First-principles data

| crystal | symmetry | case | method | remark | result |
|---|---|---|---|---|---|
| gas-phase reaction SeHF → Se + HF | - | - | r2SCAN-D4//PBE0-D3(BJ) | not checked against measurements; the products need a change of spin | enthalpy of activation at 298 K (one step) 186.3 kJ mol⁻¹ |
| H$_2$O adsorbed at the bare (100) facet of TaC | - | coverage 0.78 per nm², intact | rev-vdW-DF2 | - | d$_{min}$(O_ads-Ta_surf) 2.36 Å |
| Cu$_2$O(100) with a bridging OH density of 5.6 nm⁻², as a model of the native oxide on Cu | - | reaction Ru(tmm)(CO)3 → Ru(tmm)(CO)2* + CO (Ru(tmm)(CO)3 = tricarbonyl(trimethylenemethane)ruthenium) at a full inhibitor layer of acetylacetone (enol) (bound by Hacac + OH* → C5H7O2* + H2O; 2.8 per nm²), less one molecule per cell,, 1.43 nm² cell, gas at 10 Pa | transition-state theory on HSE06-D3(BJ)//r2SCAN+rVV10 | not checked against measurements; from a constrained structure, not a true saddle; with estimated vibrations | activation energy of the reaction from the adsorbed state, from the local Arrhenius slope at 250 °C 2.15 eV; log10[k(250 °C)/s⁻¹] for the adsorbed precursor state reacting -8.4; base-10 logarithm of the reverse rate coefficient in s⁻¹ at 250 °C 6.2; log10 of the reactive sticking coefficient at 250 °C -20.2 |
| IGZO | R3m, no. 160 | As incorporated on the In sublattice, ordered model, charge +2 | HSE06 hybrid DFT | its small supercell probably lowers the symmetry | d(As–O) for the 4 closest O atoms 1.89 Å; k$_{stretch}$(As–O) for the 4 nearest O atoms 4.6 eV/Å²; As–O distance (5th nearest O atom) 1.89 Å; k$_{stretch}$(As–O) for the 5th nearest O 4.2 eV/Å²; As–O distance (6th nearest O atom) 1.90 Å; k$_{stretch}$(As–O) for the 6th nearest O 3.3 eV/Å² |
| reaction Pt(CH3)2(Cp)* → Pt(CH3)2* + (Cp)* on Si-terminated PtSi(011) (axes b < a < c) | - | - | harmonic transition-state theory on r2SCAN+rVV10//rev-vdW-DF2 | the same calculation in rev-vdW-DF2 missed its lab check on barriers; the barrier may be far too high, as the path may not begin at the reactant's lowest pose | log10 of the forward rate constant in s⁻¹ at 200 °C 10.3; log10 of the forward rate constant in s⁻¹ at 300 °C 10.9; log10 of the forward rate constant in s⁻¹ at 400 °C 11.3 |
| ferroelectric orthorhombic hafnium(IV) oxide | - | defect pair of F incorporated on the O sublattice and F incorporated on the O sublattice, in its lowest form at each charge | DD-r2SCAN | the pair may not be bound; not checked against measurements | lowest of the three principal elastic dipole components, charge +2, Fermi level pinned to the VBM (positive = lattice dilation) -4.0 eV; middle eigenvalue of the elastic dipole tensor, charge state +2, E$_F$ at the valence band maximum (positive for lattice expansion) 1.4 eV; P$_{max}$(q = +2, E$_F$ = E$_{VBM}$), largest eigenvalue of the elastic dipole tensor (positive = expansion) 7.1 eV |
| gaseous GeF2(OH)2 | - | name: difluorodihydroxygermane | ωB97X-D3(BJ) | - | Hirshfeld atomic charge of Ge 0.69 e; Hirshfeld charge q(F) per atom -0.23 e; Hirshfeld charge on each OH ligand -0.12 e |
| the gas-phase dissociative electron attachment e⁻ + SnH2(OH) → SnH2⁻ + OH | - | - | PBE0-D3(BJ)//ωB97X-D3(BJ) | not checked against measurements | thermochemical threshold E$_{th}$(0 K) 1.48 eV |
| Co | P63/mmc | randomly placed P atoms on Co sites, 3.1 per 100 lattice sites, begun with parallel moments | r2SCAN on PBEsol geometries | this functional tends to overestimate metals' moments | DOS at E$_F$ 0.75 states/(eV atom) |
| iridium | Fm$\bar{3}$m, no. 225 | self-supporting film (orientation (110), thickness 0.95 nm), 7 atomic layers | PBEsol + non-self-consistent spin-orbit coupling on rescaled r2SCAN geometries | - | DOS at E$_F$ 1.48 states/(eV atom) |
| the reaction Ru(C2H5)(Cp)* → Ru(Cp)* + C2H5* on Ru(0001) | - | - | harmonic transition-state theory on optB88-vdW//rev-vdW-DF2 | the same calculation in rev-vdW-DF2 missed its lab check on barriers; no saddle, as the path falls straight to the products | log10 of the forward rate constant in s⁻¹ at 200 °C 10.4; log10 of the forward rate constant in s⁻¹ at 300 °C 10.8; log10 of the forward rate constant in s⁻¹ at 400 °C 11.1; common logarithm of the rate constant of the back reaction in s⁻¹ per site, at 300 °C and unit coverages 5.6 |
| amorphous In-Ga-Zn-O (In:Ga:Zn = 2:1:1) | - | O vacancy holding one H (charge 0; as H on metal; the missing O was bonded to 3 In and 1 Zn; nearest metals In at 1.8 Å, Zn at 2.1 Å, In at 2.2 Å, In at 2.4 Å and Ga at 3.3 Å) | HSE06 on r2SCAN geometries | not checked against measurements; a learned potential made the glass; it may ionize in a larger cell; this form is never the stable one in HSE06 | overall ESR hyperfine broadening from In, Ga and H nuclei (standard deviation σ) 271.2 mT; overall ESR hyperfine broadening from In, Ga and H nuclei (standard deviation σ, single dominant nucleus excluded) 175.8 mT; spin-density participation ratio normalised to a cell of about 170 atoms 0.049 |
| the fcc Cu(111) / 2 atomic planes of hcp Ru(0001) / fcc Cu(111) junction | - | listed from the bottom up, matched at 13:12:13 surface cells, strained by up to 1.8%, each crystal's close-packed rows turned from the last one's by 16° then 16°, the two leads aligned | PBEsol + Landauer transport | the same calculation in r2SCAN missed its lab check on sharp joins of pure metals; an idealized interface | AR 0.491 fΩ m²; 1 − T̄ (T̄ = mean electron transmission probability) 35.3 %; Landauer conductance divided by cross-sectional area 0.7188 ×10¹⁵ S/m² |
| gas-phase negative ion formation via e⁻ + MoO$_2$Cl$_2$(AsH$_3$) → MoOCl$_2$(AsH$_3$) + O⁻ | - | - | B2GP-PLYP-D3(BJ)//ωB97X-D3(BJ) | not checked against measurements; a ground state's spin is unsure | thermochemical threshold E$_{th}$(0 K) 4.53 eV |
| non-crystalline Al$_3$V | - | melt-quenched | LDA on PBEsol geometries | a learned potential made the glass | density of states at the Fermi energy N(E$_F$) 0.59 states/(eV atom); energy above the I4/mmm crystal 0.240 eV/atom |
| transition state for MoCl$_5$ + Si(OH)(NH$_2$)$_3$ → Mo(OSi(NH$_2$)$_3$)Cl$_4$ + HCl in the gas phase | - | doublet path; second reactant: a molecular model of a silanol on nitride; surface modeled: silicon nitride | ωB97X-D3(BJ) | - | modulus of the imaginary frequency ω‡ 989 cm⁻¹; total Hirshfeld charge of the reactant 1 fragment -0.11 e; integrated spin density on the atoms of reactant 1 1.00 |
| zirconium(IV) oxide | Pca2$_1$, no. 29 | Gd incorporated on the Zr sublattice, with the pure elements as reservoirs | HSE06 hybrid DFT | a hybrid suits this metal reservoir poorly; the guest's 4f shell is frozen; not checked against measurements | energy of defect formation with the Fermi level at the gap centre 1.01 eV; thermodynamically stable charge state at E$_F$ = E$_{VBM}$ + E$_g$/2 -1 e; E$_{form}$ at the VBM (q = +1) 2.16 eV; E$_{form}$ at the VBM (q = -1) 3.77 eV |
| regular Zn-O bonding site near the all-amorphous interface of Al$_2$O$_3$ on InGaZn$_4$O$_7$ | - | 0.2 Å into the amorphous Al2O3 from interface 1, total charge 0, reaction: among the atoms of Zn-O + HF, a step that breaks Zn-O, O-H, O-Al, Al-O, Al-O, Al-O, Al-O and F-H and forms Ga-O, O-Al, O-Al, O-Al, Al-O, Al-F, Al-O, Al-O, Al-O, Al-F, Al-O and O-H | HSE06 hybrid DFT | one path at one site in one model; an end point may not be fully relaxed; may include a change elsewhere in the stack; the path dips below its start; the products have a lower arrangement; not checked against measurements | reaction energy, ΔE -0.67 eV |
| diamond-cubic germanium | Fd$\bar{3}$m, no. 227 | Sb–vacancy pair, net spin 2 μB at charge -1 and 1 μB at charge -2 | DD-r2SCAN | the spin is unsure; depends on the cell's size; such values missed their lab check | emission bandwidth at 0 K for electron capture by a center of charge -1 0.06 eV; emission FWHM at 0 K for hole capture in charge state -2 0.04 eV |
| gas-phase reaction WPhF5 → WF5 + Ph | - | - | a collision-limit estimate on ωB97M-V//PBE0-D3(BJ) | not checked against measurements | upper-bound log10 k(p→∞) at 200 °C, with k in s⁻¹ -5.4; upper-bound log10 k(p→∞) at 300 °C, with k in s⁻¹ -1.0; upper-bound log10 k(p→∞) at 400 °C, with k in s⁻¹ 2.1 |
| bare TiN(100) | - | reaction W(CO)6 → W(CO)5* + CO* at a full inhibitor layer of butanethiol (bound by BuSH → C4H9S* + ½ H2; 5.6 per nm²), 1.78 nm² cell, gas at 10 Pa | transition-state theory on rev-vdW-DF2//r2SCAN+rVV10 | not checked against measurements; from a constrained structure, not a true saddle; its electronic state is in doubt; the final products' energy is unknown; the inhibitors move aside, over an unknown barrier; the reference layer relaxed to a lower form; with estimated vibrations | lg(r$_{net}$ / s⁻¹) per site, competing pathways excluded, T = 150 °C -69.0; lg(r$_{net}$ / s⁻¹) per site, competing pathways excluded, T = 250 °C -56.2; lg(r$_{net}$ / s⁻¹) per site, competing pathways excluded, T = 350 °C -47.5 |
| OH-terminated amorphous Al$_2$O$_3$ (7.2 OH nm⁻²) | - | MoO2Cl2 adsorbed on a full inhibitor layer of butylamine (bound by BuNH2 + OH* → C4H10N* + H2O; 3.6 per nm²), less one molecule per cell,, 1.11 nm² cell, gas at 10 Pa | transition-state theory on HSE06-D3(BJ)//r2SCAN+rVV10 | not checked against measurements; one patch of a glass that a learned potential made; the slab has a lower form; with estimated vibrations | log10 of the equilibrium site occupancy (fraction of sites) by the intact molecule at 400 °C, neglecting reactions -3.8 |
| wurtzite aluminium nitride | - | defect pair of a N interstitial and a N interstitial, charge 0 | r2SCAN meta-GGA | such values missed their lab check, which had only other elements | initial-state Al 2p core-level shift ΔE$_B$ with respect to the perfect crystal for the atom at 2.0 Å from the defect centre 0.29 eV; initial-state Al 2p core-level shift ΔE$_B$ with respect to the perfect crystal for the atom at 2.1 Å from the defect centre 0.01 eV; initial-state Al 2p core-level shift ΔE$_B$ with respect to the perfect crystal for the atom at 2.3 Å from the defect centre 0.05 eV; initial-state Al 2p core-level shift ΔE$_B$ with respect to the perfect crystal for the atom at 2.4 Å from the defect centre 0.28 eV; ΔE$_B$(Al 2p) relative to the perfect crystal (initial state, mean of 2 atoms 2.8 Å from the defect centre) 0.15 eV; initial-state Al 2p core-level shift ΔE$_B$ with respect to the perfect crystal for the atom at 3.3 Å from the defect centre -0.14 eV |
| the gas-phase dissociative electron attachment e⁻ + BF3(NCMe) → BF3⁻ + MeCN | - | NCMe: acetonitrile | CCSD(T)//ωB97X-D3(BJ) | not checked against measurements | thermochemical threshold E$_{th}$(0 K) 0.93 eV |